Simulation summary

compound	space group	functional	remark	ΔHf [eV per atom]
Hg2Cd3SSe4	R3m, #160	MS-PBEl	-	-0.42
Sn5S4Se	I4/m	r²SCAN	-	-0.39
In3Ag2Ni	P3m1, #156	BLYP	doubtful: it includes the strain energy of another functional's geometry	0.28
Sn4Ni3CaO12	Im-3, #204	PBE+U	-	-1.90